Computed values

r2SCAN meta-GGA run on trigonal HfNbGeC [P-3m1] finished: ε_2^inter(3 eV) = 16, ε_2^inter(5 eV) = 11
r2SCAN meta-GGA run on tetragonal ScRuPdAl [P4mm] finished: ε_2^inter(0.5 eV) = 33, ε_2^inter(0.75 eV) = 38, ε_2^inter(1 eV) = 45, ε_2^inter(1.25 eV) = 34, ε_2^inter(1.5 eV) = 28, ε_2^inter(2 eV) = 16
r2SCAN meta-GGA run on rhombohedral Zr2IrZn16 [R3m] finished: ε_2^inter(0.5 eV) = 104, ε_2^inter(0.75 eV) = 65, ε_2^inter(1 eV) = 44, ε_2^inter(1.25 eV) = 33, ε_2^inter(1.5 eV) = 24, ε_2^inter(2 eV) = 21
r2SCAN meta-GGA run on tetragonal La2RuRhP2O2 [P-4m2] finished: ε_2^inter(0.5 eV) = 0.01, ε_2^inter(0.75 eV) = 0.61, ε_2^inter(1 eV) = 4.8, ε_2^inter(1.25 eV) = 6.5, ε_2^inter(1.5 eV) = 5.7, ε_2^inter(2 eV) = 12
r2SCAN meta-GGA run on tetragonal La2MgIr3As4 [P-4m2] finished: ε_2^inter(3 eV) = 13, ε_2^inter(5 eV) = 9.1
r²SCAN+rVV10 run on 2H-vanadium ditelluride finished: ε_2^inter(0.5 eV) = 1.2, ε_2^inter(0.75 eV) = 15, ε_2^inter(1 eV) = 17, ε_2^inter(1.25 eV) = 12, ε_2^inter(1.5 eV) = 14, ε_2^inter(2 eV) = 12
r2SCAN meta-GGA run on orthorhombic PdCuZn3 [Pnma] finished: ε_2^inter(3 eV) = 9.6, ε_2^inter(5 eV) = 6.1
r2SCAN meta-GGA run on YSc2ZrS4 [P2/m] finished: ε_2^inter(3 eV) = 1.7, ε_2^inter(5 eV) = 4.0
r2SCAN meta-GGA run on tetragonal LaNiAuGe2 [P4/nmm] finished: ε_2^inter(3 eV) = 11, ε_2^inter(5 eV) = 8.5
r2SCAN meta-GGA run on hexagonal NdNi4B [P6/mmm] finished: ε_2^inter(3 eV) = 13, ε_2^inter(5 eV) = 6.1
r2SCAN meta-GGA run on monoclinic Ta2Ru3Pt2 [C2/m] finished: ε_2^inter(0.5 eV) = 105, ε_2^inter(0.75 eV) = 77, ε_2^inter(1 eV) = 55, ε_2^inter(1.25 eV) = 45, ε_2^inter(1.5 eV) = 40, ε_2^inter(2 eV) = 29
r2SCAN meta-GGA run on trigonal BaLaMg2Sn2 [P-3m1] finished: ε_2^inter(3 eV) = 12, ε_2^inter(5 eV) = 6.4